Simulation summary

Ta in Im-3m, He trapped at a vacancy
functional: r2SCAN+rVV10 on rescaled r2SCAN geometries
remark: not checked against measurements
log₁₀ cv for 50% He trapping at 100 °C (cv in vacancies per host atom): -20.5
log₁₀ cv for 50% He trapping at 400 °C (cv in vacancies per host atom): -11.4
log₁₀ cv for 50% He trapping at 800 °C (cv in vacancies per host atom): -7.1

AlTi2C in P6_3/mmc, helium trapped by the titanium vacancy
functional: r2SCAN meta-GGA
remark: not checked against measurements; the lone vacancy reconstructs, with one Al atom moved from its own site to a site of Ti
log₁₀ cv for 50% He trapping at 100 °C (cv in vacancies per host atom): -25.7
log₁₀ cv for 50% He trapping at 400 °C (cv in vacancies per host atom): -14.5
log₁₀ cv for 50% He trapping at 800 °C (cv in vacancies per host atom): -9.3